Calculated properties

Within rev-vdW-DF2, an ordered monolayer of the phosphonic acid C8H19O3P (R-PO(OH)2 → RPO3* + H2, R = octyl) on unmodified copper (111) (4.55 molecules/nm², 1 per cell) (remark: not checked against measurements) is found to have a per-molecule reaction energy ΔEr (from the uncoated surface and gaseous reactant, ΔEr < 0 favorable) of -1.20 eV, a monolayer formation energy per unit area from the uncoated surface and the gas (negative if favourable) of -5.5 eV/nm² and a φ (uncoated substrate) of 5.08 eV.